With r2SCAN, we obtain for an O atom (bonded to 3 Ga; 3.33 Å from the defect) at interstitial H (charge +1; as a hydroxyl; nearest metals Ga at 2.5 Å, Ga at 2.6 Å, In at 2.8 Å, Ga at 2.8 Å and In at 2.9 Å) in amorphous In-Ga-O with In:Ga = 1:5 (remark: not checked against measurements; a learned potential made the glass; without the cell's charged background, about 0.2 eV higher per unit of positive charge; with the core hole its sign may differ) an initial-state chemical shift of the O 1s binding energy from its mean in the defect-free film of 0.17 eV and an initial-state chemical shift of the O 1s XPS binding energy from the same atom's defect-free value of 0.11 eV. With RPBE, we obtain for sulfur at the (10-13)[1-210] symmetric tilt grain boundary in hcp ruthenium (one solute atom per 0.67 nm²) (remark: only its sign in r2SCAN was checked against measurements) a Rice-Wang embrittlement energy per solute atom, signed negative for embrittlers and positive for cohesion enhancers, solute not redistributed after cleavage of -2.49 eV. With r2SCAN-D4//ωB97X-D3(BJ), we obtain for the gas-phase dissociative ionization e⁻ + TeCl(SMe) → TeCl + SMe⁺ (rearranged) + 2 e⁻ (remark: not checked against measurements) an Eth (thermochemical, 0 K) of 10.19 eV. With r2SCAN, we obtain for an In atom (bonded to 6 O; 2.87 Å from the defect) at interstitial H (charge -1; as H on metal; nearest metals In at 1.8 Å, Zn at 1.9 Å, Zn at 2.1 Å, In at 2.9 Å and In at 2.9 Å) in amorphous In-Zn-O with In:Zn = 1:2 (remark: such values missed their lab check, which had only other elements; a learned potential made the glass; usually not the lowest form at this charge; the sign means little, as η is near 1) a ¹¹⁵In NQCC (C_Q) of 101 MHz and an EFG asymmetry parameter η of 0.91. With r2SCAN+rVV10, we obtain for a CuInP2S6-type CuLaP2S6 monolayer (uniform polarization reversal at fixed lattice, starting with the dipole pointing down, s is the path length over all atoms) (remark: not checked against measurements) an electrostatic potential discontinuity Δφ(s = 0.28 Å), upper vacuum minus lower of 0.00 V, an electrostatic potential discontinuity Δφ(s = 0.56 Å), upper vacuum minus lower of 0.00 V, an electrostatic potential discontinuity Δφ(s = 0.84 Å), upper vacuum minus lower of -0.02 V, an electrostatic potential discontinuity Δφ(s = 1.14 Å), upper vacuum minus lower of -0.06 V, an electrostatic potential discontinuity Δφ(s = 1.43 Å), upper vacuum minus lower of -0.05 V and an electrostatic potential discontinuity Δφ(s = 1.7 Å), upper vacuum minus lower of 0.00 V. With r2SCAN on HSE06 geometries, we obtain for N on O's site next to Si on Ge's site in rutile GeO2 (P42/mnm) (charge 0, spin 1/2, about C2v symmetry, nucleus: Ge with 5 O at 1.88 to 1.92 Å and 1 N at 1.93 Å, 1.93 Å from the atom with the most spin, mean of 2 alike) a ⁷³Ge NQCC (eQV_zz/h) of 29.7 MHz and a Voronoi spin population of the atom of -0.008 electrons. Calculations on a silicon vacancy (V_Si) in the vicinity of the Si(001)-HfO2 interface (1.6 Å into the Si from interface 2, the lower (001) face of Si against HfO2, at a site bonded to 4 Si) with TASK (remark: one site in one model; the defect moves or rebonds away from this site; includes a wider rearrangement of the stack; not converged with the cell's size; the same calculation in HSE06 missed its lab check) yield a defect level (+2/+1) above EV of silicon of 0.09 eV. Calculations on an extra Na atom in amorphous GeSe (charge +1, Fermi level at mid-gap, mean over cells' lowest sites) with PBEsol on r2SCAN geometries (remark: not checked against measurements; a learned potential made the glass) yield a heat of solution relative to bulk Na of -1.70 eV and an incorporation energy relative to an isolated Na atom of -2.85 eV. Calculations on Ta(Al) in AlN2Ti (I4_1/amd) (an ordered alloy) with r2SCAN (remark: not checked against measurements) yield a solution energy of Ta relative to bulk Ta and bulk Al of 0.00 eV. Calculations on ZrCp(NMe2)3 adsorbed on fluorinated bixbyite In2O3(111), with 3.4 bridging F per nm² (coverage 0.56 per nm², intact) with RPBE-D3//r2SCAN+rVV10 (remark: not checked against measurements; a bond of the surface opens) yield an adsorption energy, negative when adsorption is favourable of -1.95 eV. Calculations on B(i) in GaInO4Zn (R3m) (ordered model, charge +3, no free-carrier scattering, 1e20 defects/cm³, averaged over directions) with r2SCAN + T-matrix and Boltzmann transport (remark: this method missed its lab check on dopants that give free carriers; the defect's scattering is probably a little low; the real, disordered material conducts heat much less well) yield a thermal conductivity (lattice part, 200 K) of 20.8 W m-1 K-1, a thermal conductivity (lattice part, 400 K) of 11.1 W m-1 K-1 and a thermal conductivity (lattice part, 600 K) of 7.72 W m-1 K-1. With optB88-vdW//rev-vdW-DF2, we obtain for the reaction TiCp2* → Ti(Cp)* + (Cp)* on Si/Ti-terminated C54-TiSi2(131) (axes a < b < c) (remark: this method puts whole depositions too far uphill; an adsorbate's ring lies on the surface, and has nearly left its metal) a reaction energy with each species adsorbed separately of -0.17 eV. With binary-encounter-Bethe (BEB) theory on G0W0 levels//ωB97X-D3(BJ), we obtain for gaseous TiHCl (name: chlorohydridotitanium) (remark: not checked against measurements) an ionization rate constant Kiz for Maxwellian electrons at Te = 2 eV of 3.9e-16 m³/s, an ionization rate constant Kiz for Maxwellian electrons at Te = 3 eV of 2.8e-15 m³/s, an ionization rate constant Kiz for Maxwellian electrons at Te = 5 eV of 1.6e-14 m³/s and an ionization rate constant Kiz for Maxwellian electrons at Te = 10 eV of 7.1e-14 m³/s. With r2SCAN+rVV10, we obtain for a surface Si atom (bonded to 3 Co and 2 Si, and to Cl of the adsorbate; level with the adsorbate-free surface's top heavy atom) beside reacted SnCl4 (split into Cl2Sn (on Co and Si) and 2 × Cl (on Co and Si)) on clean CoSi2(111) surface with Si–Co–Si trilayer termination (coverage 0.91 per nm²) (remark: other products may be lower) a shortest Si-Co bond distance of 2.25 angstrom, a longest Si–Co bond of 2.31 angstrom, a shortest Si–Si bond of 2.53 angstrom, a maximum Si–Si bond length of 2.60 angstrom and a Si–Cl bond length to the adsorbate of 2.23 angstrom. With ωB97M-V/SMD//B3LYP-D4 with 12 explicit outer waters, we obtain for the aqueous [GeF(OH)(H2O)] complex (trigonal pyramidal, singlet) a combined IAO charge of all outer-sphere H2O molecules of 0.03 e. With harmonic transition-state theory on optB88-vdW//rev-vdW-DF2, we obtain for the reaction Al(CH3)2(Cp)* → Al(CH3)2* + (Cp)* on Al-terminated D023-ZrAl3(110) (remark: the same calculation in rev-vdW-DF2 missed its lab check on barriers; the barrier may be far too high, as the path may not begin at the reactant's lowest pose) a log10(k1/s⁻¹), forward step, T = 200 °C of 8.6, a log10(k1/s⁻¹), forward step, T = 300 °C of 9.4, a log10(k1/s⁻¹), forward step, T = 400 °C of 9.9, a log10 of the reverse rate coefficient in s⁻¹ per surface site at 300 °C, for unit coverages of the reacting species of 6.3 and a log10 of the reactive sticking coefficient at 300 °C of 0.0. Calculations on Ta(In) in ordered In0.25Al0.75P (P-43m) (an ordered alloy) with r2SCAN yield a net atomic charge of Ta from Bader analysis, defect charge state +2 of 1.76 e, a net atomic charge of Ta from Bader analysis, defect charge state +1 of 1.61 e and a net atomic charge of Ta from Bader analysis, defect charge state 0 of 1.41 e. With r2SCAN+rVV10, we obtain for a P4mm PbZr0.5Ti0.5O3(001) ferroelectric capacitor with LaO-terminated LaNiO3(001) top and bottom electrodes in short circuit (17 cation planes thick, ending in (Zr,Ti)O2, ordered alloy, cubic perovskite LaNiO3 strained to fit the film, abrupt single-domain model, at the interface that the polarization points away from) (remark: not checked against measurements; the electrode is strained by up to 5.1%) an areal density of Zr(film)–O(electrode) contacts of 3.1 per nm², a minimum Zr(film)–O(electrode) interatomic distance d_min of 2.12 angstrom, an average length of interfacial contacts between Zr atoms of the film and O atoms of the electrode of 2.12 angstrom, an areal density of Ti(film)–O(electrode) contacts of 3.1 per nm², a minimum Ti(film)–O(electrode) interatomic distance d_min of 2.13 angstrom and an average length of interfacial contacts between Ti atoms of the film and O atoms of the electrode of 2.13 angstrom. With HSE06, we obtain for Se on O's site in beta-Ga2O3 (C2/m) (charge +3, spin 1/2, on the O site with 3 Ga at a mean 1.91 Å, about C1 symmetry, nucleus: Ga with 4 O at 1.81 to 1.89 Å, 3.1 Å from the atom with the most spin) (remark: this charge is never the stable one) a Voronoi spin population of the atom of -0.002 electrons, a Ns↑ − Ns↓ in the atom's PAW sphere of -0.001 electrons and a p contribution to the site's PAW-sphere spin magnetisation of -0.003 electrons. Calculations on Ti(i) in orthorhombic Sb2Se3 (Pnma) with G0W0@r2SCAN + r2SCAN+rVV10 relaxation energies (remark: a lower state may be missing; less sure for a partly filled d or f shell; a charge may not be stable; not converged with the cell's size; not checked against measurements) yield a (+3/+4) transition level above the valence band of 0.88 eV and a (−2/−1) double acceptor level above the valence band of 1.32 eV. Calculations on Re migration by the vacancy mechanism in W2C (P-31m) (on W's site, paired with a vacancy of W, rich limits set by the pure elements or spontaneous vacancies, ignoring other compounds) with PBEsol on r2SCAN geometries (remark: the same calculation in r2SCAN missed its lab check; diffusion in real samples may be far faster) yield a W-rich activation energy for diffusion via equilibrium vacancies of 4.42 eV and a C-rich activation energy for diffusion via equilibrium vacancies of 4.32 eV. With RPBE on rescaled r2SCAN geometries, we obtain for a freestanding NW (wire axis ∥ [110], D = 1.28 nm) of HfN (Fm-3m) (36 atoms per repeat, as Hf18N18) (remark: another spin state competes) a N(EF) of 0.293 states/(eV atom). Calculations on an O atom (neighbours Ga at 1.90 Å (which has 5 O), Zn at 1.99 Å (5 O), In at 2.10 Å (6 O); 2.47 Å from the defect) at an O vacancy (charge 0; the missing O was bonded to 1 In and 2 Ga; nearest metals Ga at 1.5 Å, Ga at 1.7 Å, In at 2.7 Å, Ga at 3.3 Å and Zn at 3.6 Å) in amorphous oxide with a metal composition of In:Ga:Zn = 3:2:1 with HSE06 on r2SCAN geometries (remark: such values missed their lab check; a learned potential made the glass) yield a NQCC C_Q for ¹⁷O of 5.51 MHz and an EFG asymmetry parameter η of 0.10. With r2SCAN on HSE06 geometries, we obtain for Sc on Hf's site next to Y on Hf's site in HfZrO4 (Pc) (polar orthorhombic phase, Hf and Zr in alternate (001) planes, charge -1, spin 1/2, about C1 symmetry, nucleus: Y with 7 O at 2.16 to 2.43 Å, part of the defect, 2.43 Å from the atom with the most spin) (remark: this charge is never the stable one) a Voronoi spin population of the atom of 0.004 electrons.